Simulation summary

| Compound | Symmetry | Theory | Mean distance from the Ca site to its 8 nearest neighbours [Å] |
|---|---|---|---|
| calcium monophosphide | C2/m | r2SCAN meta-GGA | 3.038 |